We ran r2SCAN+U shifted to the HSE06 gap on MgTi3O6 in No. 148 and found that its refractive index at 589 nm is 2.30.
We ran r2SCAN+rVV10 shifted to the HSE06 gap on Zr2I5Cl in Amm2 and found that its refractive index at 589 nm is 1.90.
We ran r2SCAN+rVV10 shifted to the HSE06 gap on Rb6Cl5 in No. 12 and found that its refractive index along the a axis at 589 nm is 1.15, its refractive index at 589 nm normal to the ab plane is 1.43 and its refractive index along the b axis at 589 nm is 1.56.
When NaAlH2 in Pm is calculated with r2SCAN shifted to the HSE06 gap, the refractive index at 589 nm is 3.56.
When Fr2CoCrS4 in No. 70 is calculated with r2SCAN+rVV10 shifted to the HSE06 gap, the refractive index along the a axis at 589 nm is 2.36, the refractive index along the b axis at 589 nm is 2.03 and the refractive index along the c axis at 589 nm is 2.15.
We ran r2SCAN+rVV10 shifted to the HSE06 gap on C36H34O4 in No. 2 and found that its refractive index (589 nm, 38° from c) is 1.77, its refractive index at 589 nm for light polarized at 12° to b is 2.09 and its n (λ = 589 nm, E at 39° to a) is 5.83.
We ran r2SCAN shifted to the HSE06 gap on KTlRhF6 in No. 149 and found that its refractive index at 589 nm is 0.56.
When CsVSeS2 in P-1 is calculated with r2SCAN+rVV10 shifted to the HSE06 gap, the refractive index (589 nm, 35° from c) is 2.62, the refractive index at 589 nm for light polarized at 12° to b is 3.18 and the n (λ = 589 nm, E at 21° to a) is 3.90.
We ran r2SCAN+rVV10 shifted to the HSE06 gap on CH5SeSBr3 in P1 and found that its refractive index at 589 nm is 1.75.
When Rb2BiF6 in P21/c is calculated with r2SCAN shifted to the HSE06 gap, the refractive index (589 nm, 27° from c) is 1.49 and the n (λ = 589 nm, E at 55° to a) is 1.53.
When C19H20INO3 in No. 1 is calculated with r2SCAN+rVV10 shifted to the HSE06 gap, the refractive index at 589 nm is 2.63.
When KRuHCl6 in P-1 is calculated with r2SCAN+rVV10 shifted to the HSE06 gap, the refractive index at 589 nm is 1.83 and the 589 nm absorption coefficient due to k-conserving transitions is 5.5 per μm.
When SrRhSbO6 in No. 149 is calculated with r2SCAN shifted to the HSE06 gap, the refractive index at 589 nm is 1.34.
We ran r2SCAN shifted to the HSE06 gap on Cs2Hg2F7 in No. 2 and found that its refractive index at 589 nm is 1.38.
We ran r2SCAN shifted to the HSE06 gap on Sr2ZnRhO5 in Cmc21 and found that its refractive index at 589 nm is 1.71.
When C18H16 in No. 14 is calculated with r2SCAN+rVV10 shifted to the HSE06 gap, the refractive index at 589 nm is 2.62.
We ran r2SCAN+rVV10 shifted to the HSE06 gap on Y2SiCl2 in No. 166 and found that its refractive index at 589 nm is 1.91.
When Rb3NaCu2F9 in P-3m1 is calculated with r2SCAN shifted to the HSE06 gap, the refractive index at 589 nm is 1.31.
When tetragonal CsAuCl3 perovskite in No. 139 is calculated with r2SCAN+rVV10 shifted to the HSE06 gap, the refractive index at 589 nm is 1.83.
We ran r2SCAN shifted to the HSE06 gap on Ba3BiHf2O9 in No. 164 and found that its RI at 589 nm (polarization ⊥ c) is 2.02 and its refractive index along the c axis at 589 nm is 2.01.
We ran r2SCAN+rVV10 shifted to the HSE06 gap on NiC8H12S4 in No. 2 and found that its refractive index at 589 nm is 1.47.
We ran r2SCAN shifted to the HSE06 gap on Cs2PtC2 in P-3m1 and found that its refractive index at 589 nm is 3.72.
When RbAuBr2Cl in No. 12 is calculated with r2SCAN+rVV10 shifted to the HSE06 gap, the refractive index at 589 nm is 1.60.
When Na3Ca2TcO6 in No. 12 is calculated with r2SCAN shifted to the HSE06 gap, the refractive index at 589 nm is 1.19.
We ran r2SCAN+U+rVV10 shifted to the HSE06 gap on LiFe2Br8 in No. 2 and found that its refractive index at 589 nm for light polarized at 31° to b is 1.93, its refractive index (589 nm, 23° from c) is 2.02 and its n (λ = 589 nm, E at 27° to a) is 2.46.
We ran r2SCAN+rVV10 shifted to the HSE06 gap on SrGeS2 in No. 12 and found that its refractive index at 589 nm is 1.88.
When CaIr(BO3)2 in No. 148 is calculated with r2SCAN shifted to the HSE06 gap, the refractive index at 589 nm is 1.92.
When TiSnCl6 in C2/m is calculated with r2SCAN+rVV10 shifted to the HSE06 gap, the refractive index at 589 nm is 2.70.
When Pu2F5 in C2/c is calculated with r2SCAN shifted to the HSE06 gap, the refractive index at 589 nm is 1.07.
We ran r2SCAN+U shifted to the HSE06 gap on EuCoF6 in P-1 and found that its refractive index at 589 nm for light polarized at 4° to b is 1.51, its refractive index (589 nm, 38° from c) is 1.53 and its n (λ = 589 nm, E at 52° to a) is 1.55.
When Yb2MgRuO6 in No. 148 is calculated with r2SCAN shifted to the HSE06 gap, the refractive index at 589 nm is 1.67.
When C9H8N3O5SV in No. 11 is calculated with r2SCAN+rVV10 shifted to the HSE06 gap, the refractive index at 589 nm is 2.45.